Compound & Case & Method & Remark & Calculated band gap (counting any defect levels) [eV] \\
\hline
wurtzite Al0.67Sc0.33N with Hf on 6.25% of the cation sites and compensating vacancies on 2.08% of the cation sites & stress-free, one quasi-random Al28Sc16Hf3N48 cell & DFT-HSE06 & this method missed its lab check & 3.74 \\